DFT results

Within transition-state theory on optB88-vdW//r2SCAN+rVV10 (no better than guessing on published processes), the initial uptake of Mo(CO)6 after the inhibitor hexafluoroacetylacetone (enol) (100 Pa; a layer with a one-molecule gap in each cell wherever it stays) on clean Mo(110) surface versus an a-SiO2 surface with 4.1 OH groups per nm² (precursor gas at 10 Pa) (remark: r2SCAN+rVV10 missed its lab check on sticking probabilities; first steps on ideal surfaces, not a film's selectivity; one patch of a glass that a learned potential made; the slab has a lower form; this approach missed its lab check on selectivity; uptake on Mo(110) is rough) is found to have an orders of magnitude by which uptake on Mo(110) is faster than on SiO2 at 150 °C of 6.9, an orders of magnitude by which uptake on Mo(110) is faster than on SiO2 at 250 °C of 5.7 and an orders of magnitude by which uptake on Mo(110) is faster than on SiO2 at 350 °C of 4.6.